DFT results

According to r2SCAN, an O atom (bonded to 2 In, 1 Ga and 1 Zn; to 1 In, 1 Ga and 1 Zn without the defect; 3.52 Å from the defect) at an O vacancy holding two H (charge +2; as one H on metal and a hydroxyl; the missing O was bonded to 1 In, 1 Ga and 1 Zn; nearest metals In at 2.0 Å, Ga at 2.0 Å, Zn at 2.5 Å, Zn at 2.9 Å and Ga at 2.9 Å) in InGaZnO4 quenched into the amorphous state at 3 K ps⁻¹ (remark: such values missed their lab check; a learned potential made the glass) has a ¹⁷O quadrupolar coupling constant C_Q of 1.79 MHz and an EFG asymmetry parameter η of 0.29.